Calculated properties

Calculations on indium phosphate (InPO4) [#82] with HSE06 yield a formation enthalpy of -2.1 eV atom⁻¹.
With PBEsol, we obtain for Pb5GeSe6 [#12] a formation enthalpy of -0.5 eV atom⁻¹.
Calculations on PbMg4S3Se2 [#12] with PBEsol+D3(BJ) (remark: doubtful: it includes the strain energy of another functional's geometry) yield a formation enthalpy of -1.3 eV atom⁻¹.
With AM05, we obtain for Sr2ZnO2Br2 [C2/m] a formation enthalpy of -2.4 eV atom⁻¹.
Calculations on Dy2AsO2 [#139] with SevenNet-l3i5 (machine-learned potential) yield a formation enthalpy of -2.7 eV atom⁻¹.
Calculations on C40 tantalum digermanide with LDA yield a formation enthalpy of -0.3 eV atom⁻¹.
Calculations on Ti2LiSb3 [#115] with HSE06 (remark: doubtful: it includes the strain energy of another functional's geometry) yield a formation enthalpy of -0.4 eV atom⁻¹.
Calculations on B6C [R-3m] with PBEsol yield a formation enthalpy of 0.0 eV atom⁻¹.